First-principles data

hexagonal ordered Hg$_{0.5}$Zn$_{0.5}$Se [No. 186] by GGA-PBEsol -> lowest optical phonon at the zone centre (negative if imaginary) 21.55 cm⁻¹
monoclinic LiScBi$_2$O$_7$ [No. 5] by SevenNet-0 (machine-learned potential) -> lowest optical phonon at the zone centre (negative if imaginary) 46.36 cm⁻¹
tetragonal yttrium tantalate [No. 115] by r²SCAN -> lowest optical phonon at the zone centre (negative if imaginary) -179.8 cm⁻¹
orthorhombic boron nitride [No. 42], +1.2% (010) biaxial strain by rev-vdW-DF2 -> lowest optical phonon at the zone centre (negative if imaginary) 748.9 cm⁻¹
ScTaO4 [Pnc2] by r2SCAN+rVV10 -> lowest optical phonon at the zone centre (negative if imaginary) 138.7 cm⁻¹
cubic Ge$_5$C$_3$ [No. 215] by GFN1-xTB (tight binding) -> lowest optical phonon at the zone centre (negative if imaginary) 113.0 cm⁻¹
molybdenum ditelluride, two-dimensional crystal, biaxial in-plane strain ε = +2.4% by LDA -> lowest optical phonon at the zone centre (negative if imaginary) 118.3 cm⁻¹
In2GaAlN4 [P21], +3% shear strain between [100] and [010] by PET-MAD-S 1.6 (machine-learned potential) -> lowest optical phonon at the zone centre (negative if imaginary) 104.0 cm⁻¹
NaHgAs [P4/nmm] by SevenNet-0 (machine-learned potential) (remark: doubtful: it relaxed to a cell whose proportions differ from the given one's by over 8%) -> lowest optical phonon at the zone centre (negative if imaginary) -39.44 cm⁻¹
orthorhombic ordered Zn$_{0.5}$Hg$_{0.5}$Se$_{0.5}$Te$_{0.5}$ [No. 25], +0.5% (100) biaxial strain by Stillinger-Weber (force field) -> lowest optical phonon at the zone centre (negative if imaginary) 79.43 cm⁻¹
KLaZr2O6 [P4/mmm] by SevenNet-l3i5 (machine-learned potential) -> lowest optical phonon at the zone centre (negative if imaginary) -107.4 cm⁻¹
GaSe, sheet, +1.5% biaxial strain in its plane by vdW-DF2 -> lowest optical phonon at the zone centre (negative if imaginary) 51.29 cm⁻¹